Simulation summary

r2SCAN+U predicts that WNiSr2O6 [I4/m, no. 87] has a Sr-site V_zz of -3.71 ×10²¹ V/m², a η of the EFG at Sr of 0.00, an unsigned quadrupole coupling constant (QCC) of Sr of 27.4 MHz, a highest nuclear quadrupole resonance frequency of strontium of 4.56 MHz, a Ni-site V_zz of 0.60 ×10²¹ V/m² and a η of the EFG at Ni of 0.01.
r2SCAN+U predicts that CrSe3O8H [Pnma, no. 62] has an average electron effective mass of 3.20 m_0.
r2SCAN + spin-orbit coupling gives CsGd(SeO4)2 [P-3] a magnetic polarization J (spin only) of 0.35 T.
HSE06 gives Ti2La3O7 [Fmmm, no. 69] a largest absolute integrated magnetization in any Ti atomic sphere of 0.61 μ_B.
r2SCAN+U predicts that miguelromeroite (Mn5(HAsO4)2(AsO4)2·4H2O) has an E_hull of 0.0 meV per atom and a mass per unit volume of 3.66 g/cc. Experiment gives Mn5(HAsO4)2(AsO4)2·4H2O (C2/c) a density of 3.72 g/cm³ (villyaellenite, calculated from X-ray cell).
r2SCAN shifted to the HSE06 gap gives CdPuO6H2 [P1, no. 1] a n(0) of 2.07, an optical dielectric constant of 4.29, a real refractive index (589 nm) of 2.19, a long-wavelength birefringence of 0.385, a birefringence (λ = 589 nm) of 0.448 and an optical absorption edge at 1 μm⁻¹ (direct transitions only) of 2.55 eV.
r²SCAN predicts that Mo3Nb2Ti2 [C2/m, no. 12] has a number of 3d electrons per titanium atom in filled states of 2.8, an occupied Ti 3d band centre relative to E_F of -1.48 eV, a number of 4d electrons per niobium atom in filled states of 4.3, an occupied Nb 4d band centre relative to E_F of -1.94 eV, a number of 4d electrons per molybdenum atom in filled states of 5.4 and an occupied Mo 4d band centre relative to E_F of -1.92 eV.
r²SCAN gives PtPdSr2 [Fm-3m, no. 225] a L* of 81, an a* (CIELAB colour) of 0.00, a CIE 1976 b* coordinate of 8 and a CIELAB chroma C* of 8.
r²SCAN gives InEuN [P4/nmm, no. 129] a calculated bandgap energy of 0.00 eV.
r²SCAN predicts that Ni3B [I-4, no. 82] has an unscreened Drude ħω_p of 2.99 eV, a lowest of the three principal unscreened plasma energies of 2.46 eV, a lowest bulk plasmon energy of 16.95 eV, a localised surface plasmon Q factor (−ε_1/ε_2) for 633 nm light of 0.54, a total solar absorptance of an opaque surface of 34 % and a T_vis of a 10 nm film of 29 %.
r²SCAN gives Y2H4S [R-3m, no. 166] an electron effective mass m_n* (density of states) of 1.8 m_0, an effective density of states for electrons at room temperature of 6.3e+19 per cm³, an energy separation to the next conduction band of 0.00 eV, a m_h* of 0.16 m_0, a m_h* (DOS) of 0.25 m_0 and a N_v at room temperature of 3.1e+18 per cm³.
r²SCAN predicts that Au5Ca6P [Cmmm, no. 65] has a P-site V_zz of -0.21 ×10²¹ V/m² and a η of the EFG at P of 0.29.
r2SCAN+rVV10 predicts that PbKCsSe2 [C2/m, no. 12] has a Cs-site V_zz of -8.17 ×10²¹ V/m², a η of the EFG at Cs of 0.61, an unsigned quadrupole coupling constant (QCC) of Cs of 0.678 MHz, a highest nuclear quadrupole resonance frequency of cesium of 0.140 MHz, a K-site V_zz of 2.47 ×10²¹ V/m² and a η of the EFG at K of 0.25.
HSE06 predicts that FrAmCl3 [I4/mcm] has a calculated minimum vertical gap between the valence and conduction bands of 1.93 eV.
r²SCAN predicts that Ta6RuGa [Pm-3] has a L* of 86, an a* (CIELAB colour) of -1, a CIE 1976 b* coordinate of 8 and a CIELAB chroma C* of 8.
r²SCAN gives L21 Co2ScGe a minimum cobalt–germanium bond distance d_min of 2.58 angstrom and a minimum scandium–cobalt bond distance d_min of 2.58 angstrom.